When the band of the rock of CH3 bonded to C (mixed with the twist of CH2 bonded to C and two Rh; the 3rd highest in wavenumber of 3 such; one mode per cell) at the reacting site before the step Et* + H* → C2H6 (earlier: C2H6 dissociates at a bond to H) on clean (111) surface of rhodium (1.0 nm² cell) is calculated with r2SCAN+rVV10, the participation of the named motion in the band is 47 %.
When the band of the wag of NH2 bonded to Hf and Si (the lower in wavenumber of 2 such; one mode per cell) at the reacting site after the step N-HfCl2(NH2)* + NH3 → N-HfCl(NH2)2* + HCl (earlier: HfCl4 binds at N-H and loses Cl as HCl, then NH3 replaces the grafted group's Cl with NH2, releasing HCl) on (0001)-oriented β-Si3N4 with 6.0 NH2 and 6.0 NH surface species per nm² (1.5 nm² cell) is calculated with r2SCAN+rVV10 (remark: the product may have lower forms), the participation of the named motion in the band is 50 %.